Simulation summary

L12 MnPt3 (Pm-3m)
functional: DFT-r2SCAN
theoretical band gap: 0.0 eV

cubic K₃AsSe₃ (No. 198)
functional: r²SCAN+rVV10
formation energy: -1.1 eV per atom

tetragonal Ag₂MgGeSe₄ (No. 82)
functional: DFT-r2SCAN
density: 5.05 g/cm³
energy above competing phases: 11 meV/atom
cohesive energy: 3.23 eV/atom

LuPaO4 (P4/mmm)
functional: G₀W₀@r²SCAN
theoretical excess of the least direct gap over the band gap by G0W0, before the exciton: 0.22 eV